We ran WC on the (0001) Ir surface (P63/mmc, No. 194) (11.1 Å slab) (remark: doubtful: it includes the strain energy of another functional's geometry) and found that its surface energy is 2.7 J/m2.

We ran GGA-PBEsol on the (110) surface of Sr3CaZn2 (P4/mmm) (5.5 Å film) and found that its surface energy is 0.5 J/m2.

We ran rev-vdW-DF2 on the (110) CaSr5Zn4 surface (P4/mmm, No. 123) (10.9 Å slab) (remark: doubtful: it includes the strain energy of another functional's geometry) and found that its surface energy is 0.6 J/m2.

We ran GGA-PBEsol on the (11-20) CMgTi2 surface (R-3m, No. 166) (4.6 Å slab) and found that its surface energy is 2.3 J/m2.

When the (010) Ca2Mn2NP2 surface (C2/m, No. 12) (7.4 Å slab) is calculated with r²SCAN (remark: doubtful), the surface energy is 1.1 J/m2.

When the (11-20) GaIO6Pb surface (P312, No. 149) (10.3 Å slab) is calculated with optPBE-vdW (remark: doubtful: it includes the strain energy of another functional's geometry), the surface energy is 1.1 J/m2.

We ran BEEF-vdW on the (110) Al2CrIr surface (Fm-3m, No. 225) (6.4 Å slab) (remark: doubtful: it includes the strain energy of another functional's geometry) and found that its surface energy is 1.8 J/m2.

When the (110) Al2FeSc surface (P4/mmm, No. 123) (4.1 Å slab) is calculated with r²SCAN, the surface energy is 1.5 J/m2.

We ran GGA-PBEsol on the (100) BeTe3Zn2 surface (Imm2, No. 44) (10.4 Å slab) and found that its surface energy is 0.4 J/m2.

When the (100) ThSi2-type Si2U surface (5.8 Å slab) is calculated with optB86b-vdW (remark: doubtful: it includes the strain energy of another functional's geometry), the surface energy is 2.0 J/m2.

When the (001) tetragonal BH4K surface (6.5 Å slab) is calculated with MS2 (remark: doubtful: it includes the strain energy of another functional's geometry), the surface energy is 0.1 J/m2.

When the (010) Ca2Ni surface (Pnma, No. 62) (3.9 Å slab) is calculated with GGA-PBEsol, the surface energy is 0.8 J/m2.

We ran GGA-PBEsol on the (11-20) Br6LiRb2Rh surface (P-3m1, No. 164) (10.9 Å slab) and found that its surface energy is 0.2 J/m2.

When the (001) surface of Nb4SbSe8 (F-43m) (15.8 Å film) is calculated with vdW-DF2 (remark: doubtful: it includes the strain energy of another functional's geometry), the surface energy is 0.2 J/m2.

We ran HISS on the (010) GaInP2 surface (Cm, No. 8) (6.0 Å slab) (remark: doubtful: it includes the strain energy of another functional's geometry) and found that its surface energy is 0.9 J/m2.

When the (110) surface of PaO2 (Fm-3m) (9.5 Å film) is calculated with r2SCAN-L (remark: doubtful: it includes the strain energy of another functional's geometry), the surface energy is 1.5 J/m2.